We ran DFT (PBE) on a (010) film of FeSb2 (≈13-Å-thick layer) (remark: doubtful) and found that its electronic DOS in a window of about ±0.2 eV centered on the Fermi energy is 0.625 states/eV per atom.
When a Co3B(001) slab in Pnma (4.3 Å thick) is calculated with r2SCAN+rVV10, the electronic DOS in a window of about ±0.2 eV centered on the Fermi energy is 0.704 states/eV per atom, the spin polarization near the Fermi level is -60.92 % and the largest local spin magnetic moment μ_spin is 1.817 μB.
When the (100) surface of TaNb3S8 in Cmmm (8.5 Å film) is calculated with DFT (PBEsol), the electronic DOS in a window of about ±0.2 eV centered on the Fermi energy is 0.706 states/eV per atom.
When an ordered W0.75Mo0.25(010) slab in Immm (4.5 Å thick) is calculated with DFT (PBE), the electronic DOS in a window of about ±0.2 eV centered on the Fermi energy is 1.007 states/eV per atom.